DFT results

Formula & Case & Theory & Remark & Enthalpy relative to the separated reactants at 298 K [kJ mol⁻¹] \\
\hline
the reactant complex of the gas-phase insertion InF3 + SiCl2 → In(SiCl2F)F2 & singlet & r2SCAN-D4//ωB97X-D3(BJ) & not checked against measurements & -161.1 \\
the reactant complex of the gas-phase addition WO2Cl2 + N2H4 → WO(NH2NH)(OH)Cl2 & singlet & PW6B95-D3(BJ)//ωB97X-D3(BJ) & not checked against measurements & -92.9 \\
intermediate along the protonolysis pathway RhCl(PF3)2(g) + N2H4(g) → Rh(NH2NH)(PF3)2(g) + HCl(g) & singlet, of the bonds that change in the reaction only the original H-N and the new Rh-N are present & r2SCAN-D4//ωB97X-D3(BJ) & not checked against measurements & -67.9 \\
the reactant complex of the gas-phase oxidative addition Rh(C2H4)(acac) + NH3 → RhH(C2H4)(acac)(NH2) & singlet; acac: acetylacetonate & r2SCAN-D4//ωB97X-D3(BJ) & not checked against measurements & -151.3 \\
reaction intermediate of WCl5 + AlI3 → WCl4I + AlClI2 (ligand exchange, gas phase) & doublet, with both the old and the new bonds & ωB97M-V//ωB97X-D3(BJ) & not checked against measurements; strong spin-orbit coupling is left out & -101.6 \\
an intermediate of the gas-phase ligand exchange CoCl2 + Al(CH3)3 → Co(CH3)Cl + Al(CH3)2Cl & quartet, with both the old and the new bonds & PW6B95-D3(BJ)//ωB97X-D3(BJ) & not checked against measurements & -136.4 \\
the reactant complex of the gas-phase reaction MoOCl4 + Si(OH)(OSiH3)3 → Mo(OSi(OSiH3)3)(OH)Cl4 & singlet; second reactant: a molecular model of a lone silanol; surface modeled: silica & PBE0-D3(BJ)//ωB97X-D3(BJ) & not checked against measurements & -66.3 \\
the reactant complex of the gas-phase reaction WCl5 + Si(OOH)(OSiH3)3 → W(OOSi(OSiH3)3)Cl4 + HCl & doublet; second reactant: a molecular model of a hydroperoxide; surface modeled: silica & r2SCAN-D4//ωB97X-D3(BJ) & not checked against measurements; strong spin-orbit coupling is left out & -81.7 \\